Calculated properties

* α-cristobalite SiO2(101) with 4.9 single silanols per nm², N atom (in C6H17N3Zr; bonded to 2 C and Zr; one of 2 alike) of the adsorbed product of the step O-Zr(NMe2)3* + O → O-Zr(NMe2)2(NMeCH2)* + OH (earlier: Zr(NMe2)4 binds at O-H and loses NMe2 as HNMe2), coverage 0.61 per nm²: r2SCAN ΔSCF on r2SCAN+rVV10 geometries (remark: not checked against measurements; the product may have lower forms) core-level N 1s binding-energy shift (relative to N bonded to 2 C and Zr in gaseous Zr(NMe2)4) -0.15 eV, initial-state part of the N 1s shift (relative to N bonded to 2 C and Zr in gaseous Zr(NMe2)4) 0.48 eV, final-state (screening) part of the N 1s shift (relative to N bonded to 2 C and Zr in gaseous Zr(NMe2)4) -0.63 eV